formula, space group, functional, result
AuNi4Zr, "F-43m, no. 216", r2SCAN, average Bader volume of Zr 12.4 Å^3; average Bader volume of Ni 11.7 Å^3; average Bader volume of Au 18.8 Å^3
Zn2LaBaSi2, "P-3m1, no. 164", r2SCAN, average Bader volume of Ba 28.8 Å^3; average Bader volume of La 23.1 Å^3; average Bader volume of Zn 20.1 Å^3; average Bader volume of Si 27.9 Å^3
La4YTe7, Cm, r2SCAN+rVV10, average Bader volume of La 24.0 Å^3; average Bader volume of Y 16.8 Å^3; average Bader volume of Te 44.6 Å^3
In3Ag2CuLa3, "P-62m, no. 189", r2SCAN, average Bader volume of La 24.2 Å^3; average Bader volume of Cu 18.9 Å^3; average Bader volume of Ag 27.0 Å^3; average Bader volume of In 27.0 Å^3
Pt2Ba3As4, "C2/m, no. 12", r2SCAN+rVV10, average Bader volume of Ba 26.1 Å^3; average Bader volume of Pt 27.2 Å^3; average Bader volume of As 25.5 Å^3
Sc20O19, "I4/m, no. 87", r2SCAN, average Bader volume of Sc 10.4 Å^3; average Bader volume of O 12.3 Å^3
C13H17BrN2O, "P2_1, no. 4", r2SCAN+rVV10, average Bader volume of C 9.2 Å^3; average Bader volume of H 6.4 Å^3; average Bader volume of O 14.3 Å^3; average Bader volume of N 13.4 Å^3; average Bader volume of Br 40.5 Å^3
Sn5InCo3, "C2/m, no. 12", r2SCAN, average Bader volume of Co 15.2 Å^3; average Bader volume of In 23.1 Å^3; average Bader volume of Sn 25.1 Å^3
FeHBr4, "Cc, no. 9", r2SCAN+U+rVV10, average Bader volume of Fe 12.5 Å^3; average Bader volume of H 3.7 Å^3; average Bader volume of Br 38.7 Å^3
Co2TaY, "P4/mmm, no. 123", r2SCAN, average Bader volume of Y 15.4 Å^3; average Bader volume of Ta 15.2 Å^3; average Bader volume of Co 18.1 Å^3
NaAg2RhCl8, P-1, r2SCAN+rVV10, average Bader volume of Na 9.1 Å^3; average Bader volume of Ag 17.1 Å^3; average Bader volume of Rh 13.1 Å^3; average Bader volume of Cl 27.4 Å^3
Ga5IrCo4, "P4/mmm, no. 123", r2SCAN, average Bader volume of Co 12.0 Å^3; average Bader volume of Ir 17.7 Å^3; average Bader volume of Ga 11.1 Å^3
Eu5Ge3, "I4/mcm, no. 140", r2SCAN, average Bader volume of Eu 24.4 Å^3; average Bader volume of Ge 36.4 Å^3
NpCa2K2O6, "C2/m, no. 12", r2SCAN+U, average Bader volume of K 20.2 Å^3; average Bader volume of Ca 12.1 Å^3; average Bader volume of Np 14.3 Å^3; average Bader volume of O 17.3 Å^3
AgSr3, "Pnma, no. 62", r2SCAN, average Bader volume of Sr 35.5 Å^3; average Bader volume of Ag 65.5 Å^3
MoWLaSi2C, "Pmmm, no. 47", r2SCAN, average Bader volume of La 20.1 Å^3; average Bader volume of W 15.8 Å^3; average Bader volume of Mo 14.9 Å^3; average Bader volume of Si 18.2 Å^3; average Bader volume of C 11.0 Å^3